Calculated properties

HSE06 on r²SCAN geometries gives an O atom (bonded to 4 In; 3.24 Å from the defect) at interstitial H (charge +1; as a hydroxyl; nearest metals Ga at 2.4 Å, Ga at 2.6 Å, Ga at 2.6 Å, In at 2.6 Å and In at 2.9 Å) in amorphous mixed oxide of indium, gallium and zinc in the atomic proportions 3:2:1 (remark: such values missed their lab check; a learned potential made the glass) a ¹⁷O NMR quadrupolar coupling parameter C_Q of 3.85 MHz.

DD-RSH-CAM gives the C(Ga) defect in GaAlSb2 [No. 115] (alloy with ordered site occupancies) (remark: this method missed its lab check) a maximum stable charge state, q_max of 1 e and a lowest stable charge state of -1 e.